Calculated properties

With DD-r²SCANH with spin-orbit coupling, we obtain for Lu2B4O8(C2O4) (P-1) a DD-r²SCANH direct–fundamental gap difference Eg,dir − Eg of 0.06 eV.

Calculations on calcium hexafluorotitanate (CaTiF6) (Fm-3m) with DD-r²SCANH yield a DD-r²SCANH direct–fundamental gap difference Eg,dir − Eg of 0.00 eV.

Calculations on ThZrO4 (P2/c) with DD-r²SCANH with spin-orbit coupling yield a DD-r²SCANH direct–fundamental gap difference Eg,dir − Eg of 0.09 eV.

With DD-r²SCANH with spin-orbit coupling, we obtain for Ag3TaS4 (P-43m) a DD-r²SCANH direct–fundamental gap difference Eg,dir − Eg of 0.49 eV.

Calculations on LiScSiO4 (Cmcm) with DD-r²SCANH yield a DD-r²SCANH direct–fundamental gap difference Eg,dir − Eg of 0.17 eV.

With DD-r²SCANH with spin-orbit coupling, we obtain for Pb2YSbO6 (Fm-3m) a DD-r²SCANH direct–fundamental gap difference Eg,dir − Eg of 0.00 eV.

Calculations on Rb2Sn2O3 (R-3m) with DD-r²SCANH with spin-orbit coupling yield a DD-r²SCANH direct–fundamental gap difference Eg,dir − Eg of 0.00 eV.

With DD-r²SCANH with spin-orbit coupling, we obtain for Cs3TlPb4 (Cmcm) a DD-r²SCANH direct–fundamental gap difference Eg,dir − Eg of 0.07 eV.